Calculated properties

Task: estimate the r2SCAN result for rhombohedral Al3CdSr2 [R-3m, #166].
Answer: flat-surface solar absorptance 33 %, localised surface plasmon Q factor (−ε1/ε2) for 555 nm light 0.38, reflectance at 555 nm 56 %, T_vis (daylight, 10 nm thick film) 31 %, variation of reflectance R with polarisation at 555 nm 2 points and plasma frequency anisotropy ωp,mid/ωp,max along the principal axes 1